Computed values

According to r2SCAN+rVV10, KVOF3 (Cmc21) has a mean atomic volume of 14.8 Å³/atom.

According to hybrid DFT (HSE06), ordered Cs2CdI1.5Br2.5 (P1, no. 1) has a computed bandgap energy of 4.34 eV.

According to r2SCAN+U, Lu3Ni2TaO9 (P21/c, no. 14) has an energy above the convex hull of competing phases of 42 meV atom⁻¹.

According to DFT (PBE), NaSnP (P63mc) has a mean atomic volume of 26.2 Å³/atom.